Simulation summary

When Hg3S2Se (Cc) is calculated with Stillinger-Weber (force field), the G_H is 22.23 GPa, the modulus of elasticity (Hill average) is 59.61 GPa, the highest Γ-point phonon frequency of the simulation cell is 344.4 cm^-1 and the energy relative to the Imm2 ordering is -0.020 meV atom⁻¹.
When AgNi5Sn2 (Pm) is calculated with MACE-MPA-0 (machine-learned potential), the G_H is 45.21 GPa, the modulus of elasticity (Hill average) is 122.7 GPa, the Poisson's ratio (Voigt–Reuss–Hill average) is 0.357, the polycrystalline longitudinal sound velocity is 4.613 km s⁻¹, the polycrystalline transverse sound velocity is 2.175 km s⁻¹ and the elastic Debye temperature θ_D is 303.3 K.
When CdMgV4O8 (F-43m) is calculated with SevenNet-l3i5 (machine-learned potential), the G_H is 14.70 GPa, the modulus of elasticity (Hill average) is 42.66 GPa, the C11 is 146.5 GPa, the C12 is 145.5 GPa and the C44 is 46.69 GPa.
When AlPbO2 (P63/mmc) is calculated with MACE-MPA-0 (machine-learned potential), the G_H is 32.12 GPa, the modulus of elasticity (Hill average) is 81.18 GPa, the C11 is 76.66 GPa, the C12 is 26.73 GPa, the C13 is 44.42 GPa and the C33 is 183.4 GPa.
When MgAg (R-3m) is calculated with SevenNet-0 (machine-learned potential), the G_H is 17.05 GPa, the modulus of elasticity (Hill average) is 46.29 GPa, the energy relative to the P3m1 phase is -58.46 meV atom⁻¹, the Poisson's ratio (Voigt–Reuss–Hill average) is 0.357, the polycrystalline longitudinal sound velocity is 3.651 km s⁻¹ and the polycrystalline transverse sound velocity is 1.720 km s⁻¹.
When ordered Ge0.5Si0.5O2 (Cmmm) is calculated with SevenNet-l3i5 (machine-learned potential), the G_H is 154.6 GPa, the modulus of elasticity (Hill average) is 382.2 GPa, the Poisson's ratio (Voigt–Reuss–Hill average) is 0.236, the polycrystalline longitudinal sound velocity is 9.287 km s⁻¹, the polycrystalline transverse sound velocity is 5.459 km s⁻¹ and the elastic Debye temperature θ_D is 873.0 K.
When Ag6ZnMg (P4/mmm) is calculated with PET-OMAD-S (machine-learned potential), the G_H is 37.70 GPa, the modulus of elasticity (Hill average) is 100.5 GPa, the C11 is 132.9 GPa, the C12 is 83.23 GPa, the C13 is 84.71 GPa and the C33 is 131.3 GPa.
We ran DFT (PBEsol) on WC-type ZrS (P-6m2) and found that its G_H is 94.55 GPa, its modulus of elasticity (Hill average) is 235.4 GPa, its C11 is 230.0 GPa, its C12 is 98.01 GPa, its C13 is 110.6 GPa and its C33 is 301.5 GPa.